Simulation summary

r2SCAN gives HfCoNiPt (space group Pmmm) a magnetisation μ0M of 0.18 T and a P(EF) of -86 %.